Simulation summary

crystal, space group, theory, theoretical bandgap energy [eV]
Cs2Co2O5, R32, r²SCAN+U, 1.73